DFT results

| Compound | Space group | Case | Theory | Remark | Result |
|---|---|---|---|---|---|
| reaction Mo(N(CH3)2)4* + H* → Mo(N(CH3)2)3* + HN(CH3)2* on Si-terminated Mo5Si3(110) | - | - | harmonic transition-state theory on rev-vdW-DF2 | this method missed its lab check on barriers; a lower path, on which other bonds change too, may exist; a much lower path may exist | log10 of the forward rate constant in s⁻¹ (200 °C, per site at unit coverages) -10.0; log10 of the forward rate constant in s⁻¹ (300 °C, per site at unit coverages) -6.4; log10 of the forward rate constant in s⁻¹ (400 °C, per site at unit coverages) -3.9; log10 of the backward rate constant in s⁻¹ (300 °C, per site at unit coverages) -12.9 |
| 3-cation-layer free-standing (100) slab of α-PbO2-structured SnO2 (Pbcn) | - | indices based on a 4.7 × 5.7 × 5.2 Å unit cell, bare surfaces | r²SCAN+rVV10 | not checked against measurements | spacing between cation layers 1 and 2 (counted from the surface, mean of both faces) 2.328 Å |
| tetragonal barium titanium oxide | - | Li at the Ba position (LiBa) | HSE06 | the perfect host is probably unstable at 0 K; the host's gap is unsure; not checked against measurements | transition level above valence band (+1/-1) 0.68 eV; transition level below conduction band (+1/-1) 2.67 eV |
| one Cl atom on free-standing monolayer 1H-WSe2 with two Se vacancies, one in each face and as close as they can be | - | at the transition state for passing through | r²SCAN+rVV10 | bonds of the sheet break open | harmonic wavenumber of the guest with the sheet held still (highest mode) 468 cm-1; harmonic wavenumber of the guest with the sheet held still (2nd highest mode) 333 cm-1; harmonic wavenumber of the guest with the sheet held still (3rd highest mode, negative if imaginary) -136 cm-1 |
| intermediate of the gas-phase ligand exchange MnCp2 + Al(CH3)3 → Mn(CH3)Cp + Al(CH3)2Cp | - | sextet, with both the old and the new bonds | ωB97X-D3(BJ) | - | Mn-C distance (bond that the reaction breaks) 2.44 Å; Mn-C Mayer bond order (bond that the reaction breaks) 0.59; Al-C distance (bond that the reaction breaks) 2.05 Å; Al-C Mayer bond order (bond that the reaction breaks) 0.72; Mn-C distance (bond that the reaction forms) 2.36 Å; Mn-C Mayer bond order (bond that the reaction forms) 0.40 |
| (100) surface of β-ZrF4 with one ZrF4 unit added | - | reaction Zr(NH2)2* + F* + NH3(g) → Zr(NH2)3* + HF(g) at the added Zr atom (originally bonded to 6 F), 1.54 nm² supercell | HSE06-D3(BJ)//r²SCAN+rVV10 | not checked against measurements; a state may be metastable | reaction energy of the ligand's uptake 0.73 eV |
| NH2 adsorbed on Rh(111) precovered with 11.9 F per nm² | - | 1.01 nm² cell | optB88-vdW//rev-vdW-DF2 | the same calculation in rev-vdW-DF2 missed its lab check on clean surfaces; the layer rearranges into a higher form than its reference, and a lower one may exist | formation energy (against NH3(g) and H2(g)) -0.31 eV; change in adsorption energy from the clean surface (positive if weaker) 0.17 eV |
| C-type yttrium(III) oxide | - | Hf at the Y position (HfY), Y sublattice position coordinated by 6 O atoms, mean separation 2.28 Å, total spin magnetization 0 μB (charge state +1), 1 μB (charge state 0), metastable state of the +1 defect | HSE06 | - | mass-weighted displacement ΔQ between the charge states (+1/0) 2.82 amu^½ Å; largest displacement of an atom between the charge states (+1/0) 0.14 Å |
| cubic ruthenium monosilicide | Pm-3m, no. 221 | Ag at the Si position (AgSi), chemical potentials bounded by the elemental phases or spontaneous vacancy formation, competing compounds not considered | PBEsol on r²SCAN geometries | not checked against measurements; may not be converged with the cell's size | solution energy (Ru-rich, Ag from bulk Ag) 1.48 eV; solution energy (Si-rich, Ag from bulk Ag) 2.40 eV |
| bare GaP(110) surface | - | etch step (*F)(*PF)GaF2 → the surface without it + GaF3(g) (GaF3 leaving; once the site has reacted with 3 F2), 1.25 nm² supercell | r²SCAN+rVV10 | it's only for a move to another site; the saddle may be that of another motion | zero-point correction to the activation barrier -0.02 eV |
| amorphous mixed oxide of indium, gallium and zinc in the atomic proportions 2:3:1 | - | O atom (bonded to 1 In and 2 Ga; to 2 In and 2 Ga without the defect; 3.11 Å from the defect) at an O vacancy (charge 0; the missing O was bonded to 2 In and 2 Ga; nearest metals Ga at 1.6 Å, In at 1.8 Å, In at 2.5 Å, Ga at 2.8 Å and Zn at 2.9 Å) | r²SCAN | not checked against measurements; a learned potential made the glass; with the core hole its sign may differ | initial-state O 1s binding-energy shift (relative to its element's mean in the defect-free film) -0.18 eV; initial-state O 1s binding-energy shift (relative to the same atom without the defect) 0.40 eV |
| individual Y atom on the (111) surface of Pt | - | - | transition-state theory on r²SCAN+rVV10 | this method missed its lab check on barriers; the program warned about an electronic state; only a scale, as the barrier is under 3 kT | rate per path of hopping in the easiest direction (400 °C) 1.6e+11 s⁻¹ |